Computed values

| Crystal | Space group | Case | Functional | Result |
|---|---|---|---|---|
| Sr2Cu2AlGaN2 | P21/m | 2 + 2 superlattice | HSE12s | electronic DOS in a window of about ±0.4 eV centered on the Fermi energy 0.228 states/eV per atom |
| hexagonal BaCuAs | P6_3/mmc | - | r2SCAN | volume 25.1 Å3/atom |